{"formula": "Ba3Ge2In2", "sg": "Immm, #71", "case": "(010) surface, 10.1 Å film", "xc": "hybrid DFT (HSE06)", "work function [eV]": 2.70}